Calculated properties

r²SCAN run on spinel magnesium orthogermanate, temperature: 150 finished: lattice thermal conductivity along c at 150 K by the Boltzmann equation in r2SCAN = 104.27 W/(m K)